r2SCAN with HSE06 band edges predicts that the Cr$_\text{Zr}$ defect in c-zirconium(IV) nitride (in equilibrium with the host's decomposition products) has a formation energy with Fermi level at valence band top (charge +2) of 1.71 eV, a formation energy with Fermi level at valence band top (charge +1) of 1.67 eV, a formation energy with Fermi level at valence band top (charge 0) of 2.00 eV, a formation energy with Fermi level at valence band top (charge -1) of 2.56 eV and a formation energy with Fermi level at valence band top (charge -2) of 4.26 eV.
r2SCAN with HSE06 band edges predicts that the Al$_\text{Zn}$ defect in Zn$_{2}$YLaAs$_{2}$O$_{2}$ (P4mm) (in the growth environment that most promotes this defect) has a formation energy with Fermi level at valence band top (charge +1) of 0.91 eV, a formation energy with Fermi level at valence band top (charge 0) of 2.48 eV and a formation energy with Fermi level at valence band top (charge -1) of 4.47 eV.
r2SCAN with HSE06 band edges gives the H$_\text{i}$ defect in α-magnesium orthosilicate (in the growth environment that most promotes this defect) a formation energy with Fermi level at valence band top (charge +1) of -1.60 eV, a formation energy with Fermi level at valence band top (charge 0) of 3.53 eV and a formation energy with Fermi level at valence band top (charge -1) of 7.23 eV.
r2SCAN with HSE06 band edges predicts that K on Ba's site in BaSi2O2N2 (Pbcn) (in the growth that favours it most) (remark: further charges may be stable) has a formation energy with Fermi level at valence band top (charge 0) of 2.04 eV and a formation energy with Fermi level at valence band top (charge -1) of 2.82 eV.
r2SCAN with HSE06 band edges gives the C$_\text{Ga}$ defect in GaPtTa (F-43m) (in the growth environment that most promotes this defect) (remark: further charges may be stable) a formation energy with Fermi level at valence band top (charge +1) of 4.69 eV, a formation energy with Fermi level at valence band top (charge 0) of 5.96 eV, a formation energy with Fermi level at valence band top (charge -1) of 6.86 eV, a formation energy with Fermi level at valence band top (charge -2) of 7.81 eV and a formation energy with Fermi level at valence band top (charge -3) of 8.90 eV.
r2SCAN+rVV10 with HSE06 band edges predicts that the v$_\text{Se}$ defect in InBi$_{3}$Se$_{6}$ (R3m) (Wyck. 3a, frac. coords. 0 0 0.41, most defect-favoring growth limit) (remark: further charges may be stable) has a formation energy with Fermi level at valence band top (charge +2) of -0.05 eV, a formation energy with Fermi level at valence band top (charge +1) of 0.67 eV and a formation energy with Fermi level at valence band top (charge 0) of 1.19 eV.
r2SCAN with HSE06 band edges gives the v$_\text{S}$ defect in In$_{2}$CuPS$_{2}$ (I-4m2) (in the growth environment that most promotes this defect) (remark: further charges may be stable) a formation energy with Fermi level at valence band top (charge -1) of 2.40 eV and a formation energy with Fermi level at valence band top (charge -2) of 3.77 eV.
r2SCAN with HSE06 band edges gives the Al$_\text{Zn}$ defect in zinc silicate phase II (in the growth environment that most promotes this defect) a formation energy with Fermi level at valence band top (charge +1) of -2.82 eV and a formation energy with Fermi level at valence band top (charge 0) of 1.86 eV.
r2SCAN+rVV10 with HSE06 band edges predicts that the v$_\text{Hf}$ defect in HfS$_{2}$ (hafnium disulphide) (R-3m) (in the growth environment that most promotes this defect) has a formation energy with Fermi level at valence band top (charge +1) of 3.18 eV, a formation energy with Fermi level at valence band top (charge 0) of 3.27 eV, a formation energy with Fermi level at valence band top (charge -1) of 4.70 eV, a formation energy with Fermi level at valence band top (charge -2) of 5.70 eV, a formation energy with Fermi level at valence band top (charge -3) of 7.55 eV and a formation energy with Fermi level at valence band top (charge -4) of 8.80 eV.
r2SCAN with HSE06 band edges gives the v$_\text{Ca}$ defect in MgCa$_{3}$O$_{4}$ (Cmmm) (Wyck. 2a, frac. coords. 0 0 0, most defect-favoring growth limit) (remark: further charges may be stable) a formation energy with Fermi level at valence band top (charge +2) of 2.12 eV, a formation energy with Fermi level at valence band top (charge +1) of 2.58 eV, a formation energy with Fermi level at valence band top (charge 0) of 3.38 eV, a formation energy with Fermi level at valence band top (charge -1) of 3.40 eV and a formation energy with Fermi level at valence band top (charge -2) of 4.57 eV.
r2SCAN with HSE06 band edges gives the Tm$_\text{Ba}$ defect in Zn$_{2}$BaO$_{3}$ (Immm) (in the growth environment that most promotes this defect) a formation energy with Fermi level at valence band top (charge +1) of -0.14 eV, a formation energy with Fermi level at valence band top (charge 0) of 3.00 eV and a formation energy with Fermi level at valence band top (charge -1) of 6.72 eV.
r2SCAN with HSE06 band edges predicts that the B$_\text{N}$ defect in AlN (aluminum nitride) (in the growth environment that most promotes this defect) has a formation energy with Fermi level at valence band top (charge +4) of -1.86 eV, a formation energy with Fermi level at valence band top (charge +3) of -0.67 eV, a formation energy with Fermi level at valence band top (charge +1) of 2.13 eV, a formation energy with Fermi level at valence band top (charge 0) of 4.26 eV, a formation energy with Fermi level at valence band top (charge -1) of 7.27 eV and a formation energy with Fermi level at valence band top (charge -2) of 11.11 eV.